Simulation summary

- TaZr2Mn [#71]: HISS (remark: without LO-TO splitting) top zone-centre optical mode 299 1/cm
- GaTe [R-3m], +1.5% uniaxial strain along [11-20]: r2SCAN+D3(BJ) minimum optical phonon frequency ω_min at the Γ point (imaginary modes negative) 48.25 1/cm
- Y4FeRuNi2 [#139], under biaxial strain of -2.25% in the (110) plane, other dimensions fixed: DFT-r2SCAN minimum optical phonon frequency ω_min at the Γ point (imaginary modes negative) 90.35 1/cm
- NaBO2 [#36], +3% axial strain in the [010] direction: DFT-PBEsol minimum optical phonon frequency ω_min at the Γ point (imaginary modes negative) 63.37 1/cm
- ordered Cd0.25Hg0.75Te [#121], sheared by +4.5% between the [001] and [110] axes: DFT-r2SCAN ⟨d_NN⟩ 2.835 Å, shortest center-to-vertex distance in the Cd coordination polyhedron 2.829 Å, longest center-to-vertex distance in the Cd coordination polyhedron 2.854 Å
- SrCa5S2Se4 [#12]: DFT-PBEsol ⟨ε_∞⟩ 5.575, mean long-wavelength refractive index 2.361
- Be2CuAlTe4 [I-42m], at 4.5 GPa: DFT-r2SCAN lattice parameter a 5.704 Å, unit-cell edge length c 11.50 Å, density 5.495 g/cc, ⟨d_NN⟩ 2.449 Å, shortest center-to-vertex distance in the Te coordination polyhedron 2.419 Å, longest center-to-vertex distance in the Te coordination polyhedron 2.571 Å
- Ta3AgAu2 [#12]: DFT-PBEsol density 17.07 g/cc, ⟨d_NN⟩ 2.848 Å, lattice parameter a 9.256 Å, lattice constant b 4.026 Å, unit-cell edge length c 5.801 Å, β (conventional cell) 109.9 deg
- CsRbLi2Cl4 [Amm2]: DFT-r2SCAN electron band mass 0.45 m₀
- FrRb2TaO4 [#121]: DFT-HSE06 atomic volume 24.4 A^3/atom
- ZnGa3Y4 [#44]: DFT (LDA) average DOS within approximately ±0.2 eV of the Fermi level 0.786 states/eV per atom
- Zn4SSe2Te [#25], sheared by +3.6% between the [100] and [010] axes: DD-PBE0 theoretical energy gap 1.99 eV
- InGa2 [#12]: TM average DOS within approximately ±0.4 eV of the Fermi level 0.418 states/eV per atom
- CaMgS2O8 [#148]: DFT-r2SCAN formation energy per atom -2.20 eV per atom
- AgCuZnSiTe4 [#82]: rSCAN atomic volume 28.2 A^3/atom
- NiCu2Zn [#123]: DFT-PBEsol ρλ perpendicular to the c-axis 9.445 10⁻¹⁶ Ω m², ρ_0 × λ (∥ c) 18.76 10⁻¹⁶ Ω m²
- Ti2ZrSnS8 [#8]: rVV10 (remark: doubtful: the cell and its end members may not have kept one structure) ΔH_mix relative to TiSnS4 (P3m1) and TiZrS4 (P3m1) 32.51 meV per atom
- Hf3TaC2N2 [#65]: DFT-HSE06 average DOS within approximately ±0.2 eV of the Fermi level 0.225 states/eV per atom
- AgIrS2 [R3m]: DFT-HSE06 theoretical minimum direct energy gap 1.450 eV
- La3Tl3S3Te2Se [#8]: WC (remark: doubtful: it includes the strain energy of another functional's geometry) ΔH_mix relative to LaTlSSe (R3m) and LaTlSTe (R3m) 2.531 meV per atom
- CdMgZnTe3 [Cm]: DFT-PBEsol static dielectric constant 10.3
- Rb2MgGeO4 [#82]: DFT-PBEsol bulk modulus B_0 58 GPa
- Y3ScIr4 [#123]: r2SCAN+SOC formation energy per atom -0.90 eV per atom
- Ta2AlC [#160]: DFT-HSE06 (remark: doubtful: it includes the strain energy of another functional's geometry) formation energy per atom -0.65 eV per atom